Simulation summary

We ran DFT-HSE06 on the XPS Ta 4f7/2 signal of orthorhombic CaO6Ta2 and found that its BE relative to the VBM is 22.41 eV.

We ran DFT-HSE06 on the XPS Ni 2p3/2 signal of wolframite-type MoNiO4 and found that its BE relative to the VBM is 851.23 eV.

When the XPS N 1s signal of tetragonal La3N11Si6 (space group P4bm) is calculated with DFT-HSE06, the BE relative to the VBM is 394.61 eV.

When the Ta 4f7/2 core level of Ta2O5 (space group C2/m) is calculated with DFT-HSE06, the BE relative to the VBM is 23.13 eV.